According to rev-vdW-DF2, CCHCH2CHCCH2CH2CHO_ads on iridium (111) (remark: this method missed its lab check) has a formation energy (against CH4(g), H2O(g) and H2(g)) of 6.50 eV. At the scalar-relativistic ωB97M-V level, an isolated pair of neutral He and Hg atoms (lowest electronic state found, spin-unrestricted) (remark: unlike r2SCAN's) shows a net number of unpaired spins (0.35 Å apart) of 0.00 and a net number of unpaired spins (0.4 Å apart) of 0.00. According to r2SCAN+rVV10, tetragonal (P42/nmc) Hf0.5Zr0.5O2 with Sc on 6.25% of the cation sites and compensating vacancies on 1.56% of the O sites (clamped to the polar phase's (001) plane at -3% biaxial strain, in its own lowest orientation, one quasi-random Hf15Zr15Sc2O63 cell) (remark: not checked against measurements) has a mean optical permittivity of 4.91. At the RPBE on rescaled rev-vdW-DF2 geometries level, O in place of one Ni atom 4.4 Å below the Ni-terminated δ-Ni2Si(100) surface (axes b < a < c, O relaxes off the site) (remark: the same calculation in rev-vdW-DF2 missed its lab check on pure metals; the clean slab may be magnetic) shows a substitution energy (O taken from gaseous H2O minus H2, Ni returned to ferromagnetic solid Ni) of 2.90 eV. According to PBEsol, the band of the symmetric C-H stretch of CH3 bonded to C (mixed with the symmetric C-H stretch of CH2 bonded to two C; one mode per cell) at the reacting site after the step O-H* + Si(nPr)Cl3 → O-Si(nPr)Cl2* + HCl on Q³ α-cristobalite SiO2(101) surface (4.9 SiOH nm⁻²) (cell area 1.6 nm²) (remark: the product may have lower forms) has a mean length of the stretching bonds of 1.103 Å. According to rev-vdW-DF2, I_Ta in the outermost atomic layer of Ta(110) (iodine relaxes away from the ideal site) has a height of I above the clean surface's top atoms of 1.79 Å, a displacement of I from the lattice site of 2.12 Å, a distance from I to the nearest Ta of 2.89 Å, a Bader charge of I of -0.56 e and a largest displacement of a host atom of 0.16 Å. At the HISS level, O-site N neighboring an interstitial H atom (N_O–H_i) in monoclinic HfO2 (O site with 3 Hf ligands, mean bond length 2.08 Å, net spin moment 0 μB when the charge is +2 and 1 μB when it is +1) (remark: a lower electronic state was found; one charge is never the lowest (negative U); such values missed their lab check) shows a relaxation energy (charge +2, from the geometry of charge +1) of 3.62 eV and a relaxation energy (charge +1, from the geometry of charge +2) of 3.88 eV. At the r2SCAN with half a core hole level, an O atom (neighbours Ga at 1.84 Å (which has 4 O), Ga at 1.84 Å (4 O), Ga at 2.00 Å (5 O)) in amorphous Ga2O3 (pristine, quenched model 4, 1 eV broadening, energies calibrated against the measured ZnO peak) (remark: such values missed their lab check; a learned potential made the glass) shows an onset of the O K-edge absorption (where the cross-section reaches 0.25 Mb) of 532.96 eV, a centroid of the O K-edge absorption (over 528 to 548 eV) of 539.44 eV, a peak energy of the O K-edge absorption (1st of 3 peaks) of 535.0 eV, a peak energy of the O K-edge absorption (2nd of 3 peaks) of 536.9 eV and a peak energy of the O K-edge absorption (3rd of 3 peaks) of 539.6 eV. According to HSE06 on r2SCAN geometries, an O atom (bonded to 1 In and 2 Ga; 3.42 Å from the defect) at interstitial H (charge -1; as H on metal; nearest metals Zn at 1.6 Å, Zn at 1.7 Å, In at 2.6 Å, Ga at 2.9 Å and Zn at 3.2 Å) in amorphous InGaZnO_x (In/Ga/Zn molar ratio 2/1/1) (remark: such values missed their lab check; a learned potential made the glass; usually not the lowest form at this charge; includes a lasting rearrangement of the glass) has a quadrupole coupling C_Q of ¹⁷O of 5.19 MHz. At the transition-state theory on rev-vdW-DF2//r2SCAN+rVV10 level, the etch step (*Ge)3GeH + HF(g) + HF(g) → (*Ge)3GeF + HF(g) + H2(g) (HF replacing H, with a second HF as the proton's relay) on Ge(111) surface with each topmost Ge atom bonded to one H atom (1.25 nm² surface cell) (remark: r2SCAN+rVV10 missed its lab check on barriers) shows a log10 of the rate constant of crossing the barrier in s⁻¹ (from the adsorbed state, 25 °C) of -3.7, a log10 of the rate constant of crossing the barrier in s⁻¹ (from the adsorbed state, 250 °C) of 2.9 and a log10 of the rate constant of crossing the barrier in s⁻¹ (from the adsorbed state, 600 °C) of 6.3. According to HSE06, an O vacancy (charge +1; the missing O was bonded to 1 In and 1 Ga; nearest metals Ga at 1.9 Å, In at 1.9 Å, Ga at 2.7 Å, Zn at 3.0 Å and Ga at 3.6 Å) in amorphous InGaZnO_x (In/Ga/Zn molar ratio 1/4/1) (remark: not checked against measurements; a learned potential made the glass) has an energy relative to the mean of the two neighbouring charge states (positive if this form is never stable) of 1.20 eV. According to optB88-vdW//r2SCAN+rVV10, tricarbonyl(trimethylenemethane)ruthenium adsorbed on a full inhibitor layer of trimethylamine (bound by NMe3 → C3H8N* + ½ H2; 3.2 per nm²) on bare (0001) face of ruthenium (1.57 nm² supercell) (remark: not checked against measurements; it binds more strongly between the inhibitors) has a molecular adsorption energy (negative if bound) of -0.79 eV. At the r2SCAN+rVV10 level, the reaction N (adatom) + As (top layer) → N (top layer) + As (adatom) (an adatom's exchange into the top layer) on clean Si(001)-2×1, with its top layer of As (2.36 nm² cell) shows a zero-point correction to the activation barrier (from an intermediate) of -0.02 eV and a zero-point correction to the reaction energy of 0.02 eV. According to PBEsol, the α-PbO2-type polymorph of TiO2 with 2 substitutional Gd (Ti site) and 1 O vacancy per 16 TiO2 units (minimum-energy configuration among those examined, at zero applied stress) (remark: the same calculation in r2SCAN+rVV10 missed its lab check; the rutile cell is partly reconstructed; the rutile cell can't hold a distortion that may lower it; the α-PbO2-type cell is partly reconstructed; these methods wrongly put other TiO2 phases below rutile; the α-PbO2-type cell's phonons weren't tested) has an energy relative to the rutile phase of -63.1 meV per formula unit. According to HSE06, Mg-site Ni (Ni_Mg) in rock-salt MgO (remark: a further charge may be stable; this method missed its lab check) has a highest stable charge of 2 e and a lowest stable charge of -1 e. At the PBEsol level, Ca-doped SrTiO3 perovskite (4 Ca replacing Sr per 8 f.u.) (one quasi-random cell, (001) film at +1% biaxial strain, space group Pm, pseudocubic axes a ≤ b, single domain at 0 K and fixed strain) (remark: the same calculation in r2SCAN+rVV10 missed its lab check; the perovskite cell's tilts and polarity may come from its cation order; for one orientation of the dopants; the cell is polar, so this may be a frozen ferroelectric's response; omits the quantum motion that keeps real SrTiO3 non-polar) shows a mean static permittivity of 81.4, a static permittivity normal to the film of 95.1, a static permittivity along a of 39.5, a static permittivity along b of 110 and a static permittivity along c of 95.1. According to PBEsol + Landauer transport, the Σ3 (55-7)/(-1-13)[1-10] asymmetric tilt grain boundary in rock-salt TiN (remark: the same calculation in r2SCAN missed its lab check on pure metals' clean boundaries) has a specific resistance of 1.29 fΩ m², a mean electron reflection probability (incident from the (55-7) grain) of 63.2 %, a mean electron reflection probability (incident from the (-1-13) grain) of 61.0 % and a Landauer conductance per area of 0.4819 ×10¹⁵ S/m². At the rev-vdW-DF2 level, the reaction Cu(dmap)2* → Cu(CH3N(CH3)CH2C(CH3)O)(dmap)* + H* on Cu(111) (dmap: 1-dimethylamino-2-propoxide) shows a C-H distance in the transition state (breaking bond) of 1.72 Å, a magnitude of the transition state's imaginary frequency (rigid slab) of 614 cm-1, a net Bader charge on the adsorbate in the transition state of -0.35 e and a zero-point correction to the forward barrier of -0.19 eV. At the DD-r2SCAN level, Si-site B neighboring an interstitial H atom (B_Si–H_i) in beta-Si3N4 (space group P63/m) (net magnetization 1 μB (q = -1), 0 μB (q = -2), metastable geometry for q = -2) (remark: one charge is never the lowest (negative U); it has rearranged away from the named sites; the pair isn't bound at some charges; one vibration describes it poorly; such values missed their lab check) shows a Huang Rhys factor (charge -1, from the geometry of charge -2) of 40, an effective phonon energy (charge -1, along the -1/-2 configuration coordinate) of 55 meV, a Huang Rhys factor (charge -2, from the geometry of charge -1) of 16, an effective phonon energy (charge -2, along the -1/-2 configuration coordinate) of 106 meV, an emission width at 0 K (electron capture at charge -1) of 0.47 eV and an emission width at 0 K (hole capture at charge -2) of 0.65 eV. According to r2SCAN+rVV10, monoclinic Hf0.5Zr0.5O2, space group P21/c, with Ga on 9.38% and V on 9.38% of cation sites (zero pressure, one Hf13Zr13Ga3V3O64 SQS) has a density of 7.431 g/cm³ and an effective polar phonon frequency of 327 cm-1. At the LAK on r2SCAN geometries level, a Zn atom (bonded to 4 O at 1.88 to 2.02 Å) in low-density amorphous InGaZnO4 (5.53 g/cm³) (defect-free quenched configuration #6) (remark: such values missed their lab check; a learned potential made the glass) shows a quadrupole coupling C_Q of ⁶⁷Zn of 25.6 MHz. According to r2SCAN, a Ga atom (bonded to 4 O; 2.47 Å from the defect) at an O vacancy holding two H (charge +2; as one H on metal and a hydroxyl; the missing O was bonded to 2 Ga and 1 Zn; nearest metals Ga at 1.7 Å, Zn at 1.9 Å, Ga at 2.5 Å, Ga at 3.1 Å and In at 3.5 Å) in amorphous InGaZnO_x (In/Ga/Zn molar ratio 1/3/2) (remark: not checked against measurements; a learned potential made the glass; without the cell's charged background, about 0.2 eV higher per unit of positive charge; with the core hole its sign may differ) has an initial-state Ga 1s binding-energy shift (relative to its element's mean in the defect-free film) of 0.18 eV and an initial-state Ga 1s binding-energy shift (relative to the same atom without the defect) of 0.29 eV. At the r2SCAN+rVV10 on rescaled rev-vdW-DF2 geometries level, one C atom filling a single Co vacancy 3.8 Å beneath the Si-terminated (111) facet of CoSi2 (remark: the same calculation in rev-vdW-DF2 missed its lab check on pure metals; the thin clean slab is slightly more stable with its upper planes slid) shows a substitution energy (C taken from gaseous CH4 minus 2 H2, Co returned to ferromagnetic solid Co) of 4.30 eV. According to r2SCAN with HSE06 band edges, an interstitial As atom (As_i) in tetragonal BaTiO3 (remark: the perfect host is probably unstable at 0 K; a lower state may be missing; a charge may not be stable; such peaks were too low in GaN) has an emission peak if radiative (electron capture at charge +4) of 0.82 eV. According to r2SCAN, (10-10) cleavage with Ga replacing Al atoms at the fracture plane in hexagonal AlN (aluminum nitride) (space group P63mc) (wurtzite phase, Ga areal density 1.62 nm⁻², i.e. 1 per 4 in-plane primitive cells, no net charge, cleavage between atomic layers separated by 1.79 Å, mixed Al/N termination on each side) (remark: on a k-mesh that may miss the band edges) has a computed band gap (at a rigid opening of 0.25 Å) of 4.51 eV, a computed band gap (at a rigid opening of 0.45 Å) of 4.19 eV, a computed band gap (at a rigid opening of 0.65 Å) of 3.83 eV, a computed band gap (at a rigid opening of 0.9 Å) of 3.27 eV, a computed band gap (at a rigid opening of 1.4 Å) of 2.33 eV and a computed band gap (at a rigid opening of 2.2 Å) of 1.71 eV. According to rev-vdW-DF2//r2SCAN+rVV10, the reaction Al* + SiCl4(g) → [1 Si in Al's place, with 1 Cl adsorbed]* + AlCl3(g) at a top Al atom (originally bonded to 3 O) on bare amorphous Al2O3 (1.11 nm² cell) (remark: not checked against measurements; one patch of a glass that a learned potential made) has a reaction energy of the conversion of -1.26 eV. At the ωB97M-V//ωB97X-D3(BJ) level, the Cr(CO)4⁺ + CO dissociation channel of isolated Cr(CO)5⁺ (remark: not checked against measurements; far from the other functionals; a ground state's spin is unsure) shows a dissociation energy at 0 K of 0.34 eV. At the ωB97M-V without VV10//ωB97X-D3(BJ) level, gaseous NiPr2 (name: diisopropylaminyl radical) (remark: not checked against measurements) shows a mean static electronic polarizability of 12.9 Å³. At the HSE06 level, a Si vacancy with added H near the interface of SiO2 on the polar faces of 4H-SiC (3.2 Å into the 4H-SiC from interface 1, the Si face, (0001), of 4H-SiC against SiO2) (remark: one site in one model) shows a net spin moment (charge state -2) of 1 μB, a length of the H atom's shortest bond, to C (charge state -2) of 1.101 Å, an intrinsic atomic orbital (IAO) charge of the H atom (charge state -2) of 0.23 e and a largest Hirshfeld spin of one atom, on C (charge state -2) of 0.53 μB. At the ωB97M-V//ωB97X-D3(BJ) level, cleavage of the SnH3–NCO bond in gas-phase SnH3(NCO) (remark: not checked against measurements) shows a bond dissociation energy at 0 K of 3.87 eV. At the ωB97M-V//ωB97X-D3(BJ) level, electron-impact dissociative attachment of HfF4(OH2) gas forming HfF3(OH2) and F⁻ (remark: not checked against measurements) shows a thermochemical threshold energy at 0 K of 3.66 eV. According to r2SCAN+rVV10//rev-vdW-DF2, the reaction Rh(MeCp)(chd)* + H* → Rh(chd)* + MeCpH* on Rh(111) (MeCpH: 1-methylcyclopentadiene, chd: 1,3-cyclohexadiene) (remark: this method puts whole depositions too far uphill; the slab's lower magnetic state isn't used) has a reaction energy (each species adsorbed separately) of -1.60 eV.